Q: What does transition-state theory on r2SCAN+rVV10 give for the reaction O-H* + Si2Cl6 → O-Si(SiCl3)Cl2* + HCl (first ligand exchange; SiCl3 = trichlorosilyl) on α-quartz SiO2(10-10) with 7.6 vicinal silanols per nm² (simulation cell of area 1.31 nm²) (remark: this method missed its lab check on barriers)?
A: The log10 surface reaction rate constant (s⁻¹, from the adsorbed state, 300 °C) is 6.3 and the log10 surface reaction rate constant (s⁻¹, from the adsorbed state, 400 °C) is 7.1.

Q: What does transition-state theory on HSE06-D3(BJ)//r2SCAN+rVV10 with a CCSD(T) cluster correction give for the reaction N-H* + SiMe2(OMe)2 → N-SiMe2(OMe)* + MeOH (first ligand exchange) on β-phase Si3N4(0001) at coverages of 6.0 NH2 nm⁻² and 6.0 NH nm⁻² (simulation cell of area 1.50 nm²) (remark: r2SCAN+rVV10 missed its lab check on barriers; a higher saddle may lie on the way)?
A: The log10 surface reaction rate constant (s⁻¹, from the adsorbed state, 100 °C) is -5.7, the log10 surface reaction rate constant (s⁻¹, from the adsorbed state, 200 °C) is -2.2, the log10 surface reaction rate constant (s⁻¹, from the adsorbed state, 300 °C) is 0.0 and the log10 surface reaction rate constant (s⁻¹, from the adsorbed state, 400 °C) is 1.6.

Q: What does transition-state theory on rev-vdW-DF2//r2SCAN+rVV10 give for the reaction PH2C(CH3)3(g) → PHC(CH3)3* + H* (dissociative adsorption) at neighbouring atoms of two dimers in one row (bare Si and bare Si) on clean Si(001)-2×1 (2.36 nm² cell) (remark: r2SCAN+rVV10 missed its lab check on barriers; the path was followed in a higher electronic state)?
A: The log10 k_ads→TS (k in s⁻¹) at 400 °C is 9.1, the log10 k_ads→TS (k in s⁻¹) at 600 °C is 10.0, the log10 k_ads→TS (k in s⁻¹) at 800 °C is 10.6 and the log10 k_ads→TS (k in s⁻¹) at 1000 °C is 11.0.

Q: What does transition-state theory on rev-vdW-DF2//r2SCAN+rVV10 give for the etch step (*Ge)SiHCl2 → *GeH + SiCl2(g) (SiCl2 leaving) on H-terminated Ge(111) (one H per surface Ge atom) (in-plane cell area of 1.25 nm²) (remark: r2SCAN+rVV10 missed its lab check on barriers)?
A: The log10(k/s⁻¹) for barrier crossing at 25 °C is -18.5, the log10(k/s⁻¹) for barrier crossing at 250 °C is -4.9 and the log10(k/s⁻¹) for barrier crossing at 600 °C is 2.3.